Computed values

1H-AlCaSi by r2SCAN → formation energy -0.45 eV per atom
Y2H3 [F-43m] by r2SCAN → magnetic moment 0.13 μB per atom
Sc₂CsAsS₂ [P3̄m1, #164] by r2SCAN+rVV10 → magnetic moment 0.00 μB per atom
ScAl2CON [R-3m] by HSE06 → computed least direct gap 1.92 eV
Eu2GeS4 [P21/m] by r2SCAN+rVV10 → computed least direct gap 0.10 eV
FeAgSe₂ [Pmc2₁, #26] by r2SCAN → largest atomic moment 3.44 μB, magnetisation 0.00 T, lead of parallel spins over the best other order -437 meV per magnetic atom
KPb₃B₃O₁₄S₂ [P3, #143] by r2SCAN+rVV10 → density 4.85 g/cm³, energy above competing phases 129 meV/atom, cohesive energy 5.16 eV/atom
CsRb2Na3P2 [P3m1] by LAK → magnetic moment 0.00 μB per atom
Al₂HgS₄ [I4̄, #82] by HSE06 under pressure (with r2SCAN's cells and pressures) → HSE06 gap's slope with the logarithm of the volume -4.30 eV
Tl₅Dy₃ [Cmcm, #63] by PBE → formation energy -0.29 eV per atom
Sc₇CoI₁₂ [R3̄, #148] by r2SCAN+U → density 4.67 g/cm³, energy above competing phases -15 meV/atom
CoThTe3 [Cmcm] by r2SCAN → largest atomic moment 1.33 μB, magnetisation 0.09 T, size of the spin polarisation at Fermi level 94 %, lead of parallel spins over the best other order 21 meV per magnetic atom
PtBaAs [P6̄m2, #187], ISPIN = 1 by r2SCAN+rVV10 → shear modulus 32 GPa, Young's modulus 84 GPa
KBeBH₆ [P2₁, #4] by PBE → density 1.03 g/cm³, energy above competing phases 55 meV/atom, cohesive energy 2.95 eV/atom
Al₂LiB₆ [R3̄m, #166] by PBE → magnetic moment 0.00 μB per atom
Bi₂AgKO₄ [C2/m, #12] by HSE06 → magnetic moment 0.00 μB per atom
cubic RbClO₄ [F4̄3m, #216] by G0W0 from r2SCAN → computed excess of the least direct gap over the band gap by G0W0, before the exciton 0.00 eV
CsSnBrCl2 [P4/mmm] by r2SCAN+rVV10 → density 3.78 g/cm³, energy above competing phases 23 meV/atom
AgCNO [Cmcm, #63] by r2SCAN+D4 → density 4.21 g/cm³, energy above competing phases 893 meV/atom; vs observed: density = 4.107 g/cm³ (orthorhombic, single crystal, X-ray density, X-ray diffraction)
GaNaTe₂ [I4/mcm, #140] by r2SCAN+rVV10 → volume 28.3 Å³ per atom
Pt₂Lu₂Eu [Cmmm, #65] by r2SCAN → computed band gap 0.00 eV
PdLiH [P4/mmm, #123] by PBE → volume 10.2 Å³ per atom
AlGa₂Te₃ [C2/m, #12] by r2SCAN+rVV10 → density 4.93 g/cm³, energy above competing phases -4 meV/atom, cohesive energy 3.32 eV/atom
Cd₄Pt₂Ba [P4₂/mnm, #136] by PBE → magnetic moment 0.00 μB per atom